{"compound": "HfTi3N4", "space_group": "C2/m", "system": "(010) surface, 4.6 Å film", "method": "PBEsol", "DOS within ~0.2 eV of EF [states/eV per atom]": 0.576}
{"compound": "Ti2CN", "space_group": "P4/mmm", "system": "(110) surface, 8.5 Å film", "method": "PBE", "DOS within ~0.2 eV of EF [states/eV per atom]": 0.262}
{"compound": "NiAl3", "space_group": "C2/m", "system": "(010) surface, 5.6 Å film", "method": "WC", "DOS within ~0.2 eV of EF [states/eV per atom]": 0.594}
{"compound": "LaPd2Al2", "space_group": "P4/nmm", "system": "(100) surface, 8.8 Å film", "method": "revPBE", "DOS within ~0.2 eV of EF [states/eV per atom]": 0.743}
{"compound": "PtNi2", "space_group": "Immm", "system": "(100) surface, 5.3 Å film", "method": "PBE", "DOS within ~0.2 eV of EF [states/eV per atom]": 1.925, "spin polarization around the Fermi energy [%]": -77.19, "largest on-site spin moment [Bohr magnetons]": 0.853}
{"compound": "D023 zirconium trialuminide", "space_group": "I4/mmm", "method": "LDA", "DOS within ~0.2 eV of EF [states/eV per atom]": 0.269}
{"compound": "TaNbAsP", "space_group": "Imm2", "system": "(100) face, 5.0 Å thick film", "method": "PBE", "DOS within ~0.2 eV of EF [states/eV per atom]": 0.786}
{"compound": "MoAlB MAB phase", "space_group": "Cmcm", "system": "(001) face, 4.6 Å thick film", "method": "PBEsol", "DOS within ~0.2 eV of EF [states/eV per atom]": 0.672}